Q: What does harmonic transition-state theory on rev-vdW-DF2 give for the surface reaction ZnCl₂_ads → ZnCl_ads + Cl_ads on single-crystal Ir(111) (remark: this method missed its lab check on barriers)?
A: The lg(k_fwd/s⁻¹) at 200 °C is 11.8, the lg(k_fwd/s⁻¹) at 300 °C is 12.1, the lg(k_fwd/s⁻¹) at 400 °C is 12.3, the log₁₀(k_−1/s⁻¹), reverse step, per site with θ = 1 for each reacting adsorbate, T = 300 °C is 10.2 and the log10 of the reactive uptake coefficient per gas-surface collision at T = 300 °C is 0.0.

Task: estimate the harmonic transition-state theory on optB88-vdW//rev-vdW-DF2 result for the reaction CH3C(CH2)CHC(CH3)CH2O* → CH3C(CH)CHC(CH3)CH2O* + H* on Ru(0001) (remark: the same calculation in rev-vdW-DF2 missed its lab check on barriers).
Answer: lg(k_fwd/s⁻¹) at 200 °C 10.0, lg(k_fwd/s⁻¹) at 300 °C 10.6, lg(k_fwd/s⁻¹) at 400 °C 11.1 and log₁₀(k_−1/s⁻¹), reverse step, per site with θ = 1 for each reacting adsorbate, T = 300 °C 5.6